DFT results

With r2SCAN+rVV10, we obtain for a surface Hf atom (bonded to 6 O, and to Se of the adsorbate; 1.8 Å below the adsorbate-free surface's top heavy atom) beside intact adsorbed H2Se on hydroxylated monoclinic HfO2(-111), with 2.3 terminal OH and 2.3 bridging OH per nm² (coverage 0.76 per nm²) (remark: at best metastable, as a reacted form is lower) a minimum Hf–O bond length of 2.03 angstrom, a Hf-O bond length (max) of 2.24 angstrom and a length of the Hf-Se bond to the adsorbed species of 3.03 angstrom.